PBEsol gives AgCuIn6Ni4 (P2/m) a density of electronic states g(E) within roughly 0.4 eV on either side of the Fermi level of 0.454 states/eV per atom.